* anatase TiO2 co-doped with 1 Be on Ti and 2 F on O sites per 8 formula units, stress-free P1 cell, most stable atomic arrangement found, axes from the ideal anatase lattice (a ≤ b), evaluated for a single domain at 0 K with strain clamped: r²SCAN+rVV10 with PBEsol's Born charges and ε∞ (remark: this method missed its lab check; the cell is polar, so this may be a frozen ferroelectric's response) static relative permittivity εr (lowest principal value) 21.5, middle eigenvalue of the static dielectric tensor 36.8, largest principal zero-frequency dielectric constant 50.0
* hcp Ru (20-21)[1-210] symmetric tilt grain boundary containing Al, on a Ru site at a distance of 2.4 Å from the grain boundary plane, 1 solute atom per 0.72 nm² of boundary: r2SCAN (remark: this method missed its lab check) dopant or impurity segregation energy, bulk Ru substitutional site as zero (negative if trapped) -0.06 eV
* elementary step AlH3I(ads) + Cu(ads) → AlH2I(ads) + CuH(ads) on θ-CuAl2(001) with Al termination: rev-vdW-DF2 (remark: this method missed its lab check; the surface itself rearranges) transition-state energy relative to the separately adsorbed reactants 0.28 eV
* CF3C(O)2CHC(O)CFO adsorbed on Cu(111): optB88-vdW//rev-vdW-DF2 (remark: the same calculation in rev-vdW-DF2 missed its lab check) reaction energy of formation from gaseous H2O, CH4, HF and H2 9.37 eV
* electron-induced loss of a singly charged bromine cation from gas-phase MnBr(CO)4 leaving neutral Mn(CO)4 and 2 free electrons: ωB97M-V//ωB97X-D3(BJ) (remark: not checked against measurements; a ground state's spin is unsure) Eth (thermochemical, 0 K) 15.16 eV
* CH3NH2 adsorbed on the W(110) surface: detailed balance with unit sticking on rev-vdW-DF2 (remark: this method missed its lab check on binding energies) base-10 logarithm of the desorption rate constant in s⁻¹ at 200 °C 2.7, base-10 logarithm of the desorption rate constant in s⁻¹ at 300 °C 5.0, base-10 logarithm of the desorption rate constant in s⁻¹ at 400 °C 6.7
* CaSi2 (R-3m), V_Ca-V_Si divacancy: r²SCAN + transition-state theory with r²SCAN vibrations (remark: this method missed its lab check on diffusion in compounds; uses lower magnetic states in which it wasn't relaxed) log10 of the basal-plane defect diffusion coefficient in cm²/s at 300 °C -7.2
* gaseous Mo(OB(OSiH3)2)Cl4: ωB97M-V//ωB97X-D3(BJ) GS spin multiplicity 2
* amorphous 5:1:6 indium-gallium-zinc oxide, O atom (bonded to 3 In and 1 Zn at 2.01 to 2.38 Å), defect-free, melt-quenched sample 1: r2SCAN (remark: such values missed their lab check; a learned potential made the glass) C_Q(¹⁷O) 4.09 MHz, asymmetry parameter of the nuclear quadrupole interaction 0.29
* gaseous CrI2⁺, sextet, rearranged, cation of: chromium diiodide: ωB97X-D3(BJ) harmonic wavenumber of normal mode 1 of 3 in order of increasing frequency 107 1/cm, harmonic wavenumber of normal mode 2 of 3 in order of increasing frequency 228 1/cm, harmonic wavenumber of normal mode 3 of 3 in order of increasing frequency 286 1/cm
* baddeleyite-type TiO2 with 2 Zr for Ti in 8 formula units, single SQS, relaxed to zero stress: PBEsol (remark: not checked against measurements; these methods wrongly put other TiO2 phases below rutile; the baddeleyite-type cell's phonons weren't tested) relative phase energy E − E(rutile) -24.6 meV per formula unit
* the gas-phase reaction cyclo[CH(SiH3)CHCHCHCH] → CpH + SiH2: ωB97M(2)//PBE0-D3(BJ) (remark: not checked against measurements) molar reaction enthalpy at 298 K 245.1 kJ mol⁻¹
* amorphous 1:3:2 indium-gallium-zinc oxide, O atom (neighbours Ga at 1.85 Å (which has 4 O), Ga at 1.90 Å (4 O), Zn at 2.19 Å (5 O), Ga at 2.26 Å (5 O); 3.11 Å from the defect) at an O vacancy holding one H (charge -1; as H on metal; the missing O was bonded to 1 Ga and 3 Zn; nearest metals Ga at 1.6 Å, Zn at 1.6 Å, Ga at 2.0 Å, Ga at 3.2 Å and Ga at 3.3 Å): r²SCAN ΔSCF (remark: not checked against measurements; a learned potential made the glass; it may ionize in a larger cell; metals trap two of the electrons, and in HSE06 such forms are almost never as stable as charge +1; without the cell's charged background, about 0.2 eV higher per unit of positive charge) ΔEB(O 1s) with respect to the pristine-film O average -0.03 eV
* bare (110) face of NiAl, Ru atom (in a molecule with no bond to the surface; bonded to 10 C) of intact adsorbed Ru(EtCp)2, areal coverage of 1.08 per square nanometer: r²SCAN ΔSCF on r²SCAN+rVV10 geometries (remark: not checked against measurements; the hole is probably overscreened in this small cell; a charge-transfer final state, so the main line may lie higher; less sure for a transition metal in a compound) core-level Ru 3d5/2 binding-energy shift (relative to Ru bonded to 10 C in gaseous Ru(EtCp)2, after adding the adsorbate-free surface's work function) -0.50 eV, final-state (screening) part of the Ru 3d5/2 shift (relative to Ru bonded to 10 C in gaseous Ru(EtCp)2, after adding the adsorbate-free surface's work function) -1.19 eV
* polar dissociation of an isolated TeO2F2 molecule to TeOF2⁺ and O⁻ by electron impact: B2GP-PLYP-D3(BJ)//ωB97X-D3(BJ) (remark: not checked against measurements) Eth (thermochemical, 0 K) 11.55 eV
* a-HfO2 (6.7 OH/nm²), reaction [C5H7O2]* + Hf(OtBu)4 → OtBu* + [C5H7O2]Hf(OtBu)3* (Hf(OtBu)4 = tetrakis(tert-butoxo)hafnium) at a full inhibitor layer of acetylacetone (enol) (bound by Hacac + OH* → C5H7O2* + H2O; 3.3 per nm²), A = 1.19 nm² per cell: optB88-vdW//r²SCAN+rVV10 (remark: not checked against measurements; a higher saddle may lie on the way; an unconfirmed saddle; one patch of a glass that a learned potential made) transition-state energy relative to the separated reactants 2.09 eV